{"compound": "LaFI2", "system": "Bi substituting for La in a sheet, 1 in 9", "method": "optB88-vdW", "electron affinity χ [eV]": 3.9}
{"compound": "astatine", "space_group": "Cmce, #64", "system": "2D sheet, layer number N = 1", "method": "r²SCAN+D3(BJ)", "electron affinity χ [eV]": 5.0}